{"formula": "bare NiSi(010), in the setting Pnma, whose b is the shortest axis", "case": "surface Si atom (bonded to 4 Ni, and to O of the adsorbate; 0.1 Å above the adsorbate-free surface's top heavy atom) beside adsorbed atomic O, coverage 0.89 per nm²", "xc": "r2SCAN+rVV10", "remark": "the thin slab distorts; the surface is metastable, as it has a lower form; a bond of the surface opens", "min. Si-Ni bond distance [angstrom]": 2.28, "distance from Si to its farthest bonded Ni neighbor [angstrom]": 2.38, "substrate–adsorbate bond distance d(Si–O) [angstrom]": 1.71}